With optB88-vdW//rev-vdW-DF2, we obtain for the reaction CH3C(O)NCH* + O* → CH3C(O)NC* + OH* on Rh(111) (remark: not checked against measurements) a reaction energy E$_{rxn}$, non-interacting separate adsorbates of -0.07 eV.
With RPBE//rev-vdW-DF2, we obtain for Nb(CH$_3$O)$_2$* dissociation to Nb(CH$_3$O)* + CH$_3$O* on NbSi$_2$(10$\bar{1}$2)-Si (remark: this method puts whole depositions too far uphill) a reaction energy E$_{rxn}$, non-interacting separate adsorbates of -0.33 eV.
Calculations on CH$_3$NC(CH$_3$)NC* dissociation to CH$_2$NC(CH$_3$)NC* + H* at the (10$\bar{1}$5) surface of ruthenium with optB88-vdW//rev-vdW-DF2 (remark: not checked against measurements) yield a reaction energy E$_{rxn}$, non-interacting separate adsorbates of -0.33 eV.
Calculations on the reaction MoO2(acac)2* + O* → MoO2(acac)* + CH3C(O)2CHC(CH3)O* on Mo(321) (acac: acetylacetonate) with rev-vdW-DF2 (remark: this method puts whole depositions too far uphill) yield a reaction energy E$_{rxn}$, non-interacting separate adsorbates of -1.05 eV.